DFT results

AlNiYb(10-10) slab (space group P-62m), 11.4 Å thick film by HSE06 => electron work function 2.65 eV
Zn3ScMg(001) slab (space group Cmcm), 4.3 Å thick film by HSE06 (remark: doubtful: it includes the strain energy of another functional's geometry) => E_surf 1.16 J m-2